The W_Y defect in amorphous yttrium-oxygen (40 at.% Y and 60 at.% O) (averaged over sites) was studied in HSE06 (remark: this method missed its lab check; a learned potential made the glass), where its vertical CTL (-1 → 0) vs. VBM equals 3.25 eV and its E_CBM − ε_vert(-1→0) equals 1.91 eV.